First-principles data

## melt-quenched amorphous ZTO (Zn:Sn = 61:39)
r²SCAN+rVV10 results
remark: a learned potential made the glass
specific mass: 6.14 g cm⁻³

## melt-quenched amorphous Ge–As–Se (35 at.% Ge, 5 at.% As and 60 at.% Se)
r²SCAN+rVV10 results
remark: a learned potential made the glass; its conductivities tend to be high
glass-limit thermal conductivity at room temperature from Cahill's formula: 0.28 W/(m K)
Cahill minimum lattice thermal conductivity κ_min at high temperature: 0.29 W/(m K)
longitudinal wave velocity: 2.33 km/s
shear-wave velocity VS: 1.29 km/s